Calculated properties

With rev-vdW-DF2, we obtain for AlEt3 adsorbed on bare CoSi2(111), ending in a Si-Co-Si trilayer (coverage 0.91 per nm², reacted: split into AlC2H5 (on Co and Si) and 2 × C2H5 (on Si), 2 Al-C bonds opened) (remark: not checked against measurements; counts from the monomer, though the vapour can be largely dimers; other products may be lower) an adsorption energy of the reacted state relative to the gas-phase molecule (negative if exothermic) of -3.42 eV.
Calculations on HCl adsorbed on bare β-Si3N4(10-10) (coverage 0.76 per nm², reacted: split into Cl (on Si) and H (on N), 1 Cl-H bond opened) with HSE06-D3//r2SCAN+rVV10 (remark: not checked against measurements; other products may be lower) yield an adsorption energy of the reacted state relative to the gas-phase molecule (negative if exothermic) of -4.28 eV.
With RPBE-D3//r2SCAN+rVV10, we obtain for ZnEt2 adsorbed on Si0.5Ge0.5(100)-(2×1), with one H on each dimer atom (coverage 0.82 per nm², reacted: split into ZnC2H5 (on Ge) and C2H5 (on Si), 1 Zn-C bond opened) (remark: not checked against measurements; one random arrangement of the alloy; other products may be lower) an adsorption energy of the reacted state relative to the gas-phase molecule (negative if exothermic) of -0.94 eV.
Calculations on AlMe2Cl adsorbed on amorphous SiO2 with 4.1 F per nm² (coverage 0.69 per nm², reacted: split into AlCH3Cl (on O) and CH3 (on Si), 1 Al-C bond opened) with HSE06-D3//r2SCAN+rVV10 (remark: not checked against measurements; one small patch, and a learned potential made the glass; counts from the monomer, though the vapour can be largely dimers; the surface is metastable, as it has a lower form; other products may be lower) yield an adsorption energy of the reacted state relative to the gas-phase molecule (negative if exothermic) of -2.11 eV.
With ωB97M-V//r2SCAN+rVV10, we obtain for F2 adsorbed on hydroxylated anatase TiO2(001), with 4.7 terminal OH per nm² (coverage 0.78 per nm², reacted: split into 2 × F (on Ti), 1 F-F bond opened) (remark: not checked against measurements; the real surface's reconstruction is left out; other products may be lower) an adsorption energy of the reacted state relative to the gas-phase molecule (negative if exothermic) of -2.15 eV.
Calculations on atomic N adsorbed on GaN(0001), with OH on three in four of the top Ga atoms and H₂O on the rest (coverage 0.95 per nm², reacted: NOH2 (with H2O from the surface, on Ga)) with RPBE-D3//r2SCAN+rVV10 (remark: not checked against measurements; the slab has an unscreened polarization field; the surface is metastable, as it has a lower form; other products may be lower) yield an adsorption energy of the reacted state relative to the gas-phase molecule (negative if exothermic) of -2.44 eV.
Calculations on C₂H₄ on a Si(100)-(2×1) slab whose dimers each hold one NH₂ and one H, with all NH₂ on the same side of the row (coverage 0.85 per nm², reacted: 2 of its C on 1 Si, inserted into a surface bond, and in the surface 1 Si-Si bond opened) with HSE06-D3//r2SCAN+rVV10 (remark: not checked against measurements; other products may be lower) yield an adsorption energy of the reacted state relative to the gas-phase molecule (negative if exothermic) of -1.39 eV.
Calculations on Si(OEt)4 adsorbed on fluorinated monoclinic HfO2(001), with 7.6 bridging F per nm² (coverage 0.95 per nm², reacted: split into SiC6H15O3 (on Hf and O) and C2H5O (on Hf), 1 Si-O bond opened) with r2SCAN+rVV10 (remark: not checked against measurements; one of several forms of this termination; the surface is metastable, as it has a lower form; other products may be lower) yield an adsorption energy of the reacted state relative to the gas-phase molecule (negative if exothermic) of -2.56 eV.